Computed values

substitutional aluminum (Al_Zr) near the interface in an amorphous ZrO2-on-Al2O3 stack, both layers amorphous, 4.7 Å into the amorphous ZrO2 from interface 1, at a site bonded to 6 O; HSE06 (remark: one site in one model; shallow levels aren't counted); stable charge state at the a-ZrO2 VBM: 1 e; charge state of lowest formation energy at the conduction band minimum of amorphous ZrO2: -1 e